Calculated properties

monoclinic MgMoO<sub>6</sub>Pt (P2/c, monoclinic) by DFT (r2SCAN) => V/N 10.8 Å^3/atom
rhombohedral GeNb<sub>8</sub>Ta (R-3m, rhombohedral) by DFT (r2SCAN) => D<sub>calc</sub> 9.35 g/cc, decomposition energy ΔE<sub>d</sub> (compound minus competing phases) 75 meV per atom, cohesive energy (E<sub>coh</sub>) 6.41 eV atom⁻¹, total DOS at the Fermi energy 0.97 per eV per atom
monoclinic F<sub>8</sub>H<sub>2</sub>Mo (P2<sub>1</sub>, monoclinic) by r2SCAN+rVV10 => V/N 11.4 Å^3/atom
monoclinic GaKSe<sub>2</sub> (C2/c, monoclinic) by r2SCAN+rVV10 => D<sub>calc</sub> 3.81 g/cc, cohesive energy (E<sub>coh</sub>) 3.42 eV atom⁻¹
monoclinic BaMn<sub>2</sub>N<sub>2</sub> (C2/c, monoclinic) by DFT (r2SCAN) => total magnetic moment per atom 0.00 Bohr magnetons per atom
monoclinic C<sub>5</sub>Ta<sub>6</sub> (C2/m, monoclinic) by DFT (r2SCAN) => V/N 12.0 Å^3/atom
orthorhombic Al<sub>2</sub>NbTi<sub>2</sub> (Cmmm, orthorhombic) by DFT (r2SCAN) => largest atomic magnetic moment 0.70 μB, saturation magnetisation μ_0M_s 0.00 T, absolute spin polarisation at the Fermi level 0.00 %, energy change from FM to the most stable non-FM ordering -5 meV per magnetic atom
Bi2SO5 (P1) by r2SCAN+rVV10 => total magnetic moment per atom 0.00 Bohr magnetons per atom
tetragonal AuRuTa<sub>2</sub> (P4/mmm, tetragonal) by DFT (r2SCAN) => total magnetic moment per atom 0.00 Bohr magnetons per atom
tetragonal AlLaMoNaO<sub>6</sub> (P4/nmm, tetragonal) by hybrid DFT (HSE06) => calculated E<sub>g</sub> 1.59 eV
tetragonal Cl<sub>4</sub>CuK<sub>2</sub> (P4<sub>2</sub>/mnm, tetragonal) by hybrid DFT (HSE06) => mean AM spin splitting at the HSE06 level 0.020 eV
rhombohedral Cr<sub>5</sub>O<sub>12</sub> (R-3c, rhombohedral) by r2SCAN+U => largest atomic magnetic moment 2.26 μB, saturation magnetisation μ_0M_s 0.00 T, energy change from FM to the most stable non-FM ordering -23 meV per magnetic atom
CuGa3O6 (P2/m) by DFT (r2SCAN) => formation energy -1.67 eV atom⁻¹
WGa9 (P4/mmm) by DFT (r2SCAN) => total magnetic moment per atom 0.00 Bohr magnetons per atom
cubic GeRa<sub>2</sub> (Fm-3m, cubic) by DFT (r2SCAN) => D<sub>calc</sub> 6.20 g/cc, decomposition energy ΔE<sub>d</sub> (compound minus competing phases) 22 meV per atom, cohesive energy (E<sub>coh</sub>) 2.72 eV atom⁻¹, total DOS at the Fermi energy 0.07 per eV per atom
orthorhombic CoNbV (Imma, orthorhombic) by DFT (r2SCAN) => largest atomic magnetic moment 0.79 μB, saturation magnetisation μ_0M_s 0.00 T, absolute spin polarisation at the Fermi level 0.00 %, energy change from FM to the most stable non-FM ordering -6 meV per magnetic atom